Simulation summary

formula & space group & functional & density of states at the Fermi level [per eV per atom] \\
\hline
Li$_2$NiAl$_8$ intermetallic & P4/mmm & r²SCAN & 0.27 \\